First-principles data

La6PtAu2N (P21/c) | r2SCAN | enthalpy of formation: -0.9 eV/atom
Rb5ThF9 (Cmc21) | r2SCAN | enthalpy of formation: -3.5 eV/atom
Zr2PdCu2 (P4/mbm) | r2SCAN | enthalpy of formation: -0.3 eV/atom
Sr6PdAu (R-3) | r2SCAN | enthalpy of formation: -0.4 eV/atom
NaEuCr2O8 (I-4m2) | r2SCAN | enthalpy of formation: -2.2 eV/atom
ScHf2ZrN4 (P2/m) | r2SCAN | enthalpy of formation: -2.0 eV/atom
MgPd3Al2 (P4/mmm) | r2SCAN | enthalpy of formation: -0.9 eV/atom
BiGaAl2Se6 (C2/c) | r²SCAN+rVV10 | enthalpy of formation: -0.7 eV/atom
Cu3(PO4)F3 (R3) | r2SCAN | enthalpy of formation: -1.6 eV/atom
Li4CaBi2 (R-3m) | r2SCAN | enthalpy of formation: -0.8 eV/atom
K4Fe4(PO4)5 (Cc) | r²SCAN+U | enthalpy of formation: -2.3 eV/atom
YPdAl11 (C2/m) | r2SCAN | enthalpy of formation: -0.2 eV/atom
Ba7Ge3N2 (Cmmm) | r2SCAN | enthalpy of formation: -0.6 eV/atom
Pt2ZnGa3 (Pmc21) | r2SCAN | enthalpy of formation: -0.6 eV/atom
CaLaAgAu (F-43m) | r2SCAN | enthalpy of formation: -0.6 eV/atom
Tl2NiVF6 (Fm-3m) | r²SCAN+U | enthalpy of formation: -2.4 eV/atom
Hf6CoSn2 (P-62m) | r2SCAN | enthalpy of formation: -0.4 eV/atom
Sr3B2Se6 (C2/c) | r²SCAN+rVV10 | enthalpy of formation: -1.4 eV/atom
Na2CaPuO4 (P2/m) | r2SCAN | enthalpy of formation: -2.8 eV/atom
Sr2Mo2N5 (Pmm2) | r2SCAN | enthalpy of formation: -0.9 eV/atom
HfNbMn2 (P4/mmm) | r2SCAN | enthalpy of formation: 0.0 eV/atom
Ni4IrCu4 (I4/mmm) | r2SCAN | enthalpy of formation: 0.1 eV/atom
Ba2SrCrN4 (Pmmn) | r2SCAN | enthalpy of formation: -1.0 eV/atom
Hf3Ru3GeAs2 (P-62m) | r2SCAN | enthalpy of formation: -0.9 eV/atom
SrMgAu2In (I-4m2) | r2SCAN | enthalpy of formation: -0.7 eV/atom
MgNi4Zn (F-43m) | r2SCAN | enthalpy of formation: -0.1 eV/atom
K3Ni2PaO6 (C2/m) | r²SCAN+U | enthalpy of formation: -2.2 eV/atom
AcS (Fm-3m) | r²SCAN+rVV10 | enthalpy of formation: -2.3 eV/atom
Cs2Nd2PaSe6 (C2/m) | r²SCAN+rVV10 | enthalpy of formation: -1.9 eV/atom
La8RuIr5 (I-4) | r2SCAN | enthalpy of formation: -0.7 eV/atom
CsPd(SO4)2 (P-1) | r2SCAN | enthalpy of formation: -1.3 eV/atom
Na6SrI8 (Fm-3m) | r²SCAN+rVV10 | enthalpy of formation: -1.6 eV/atom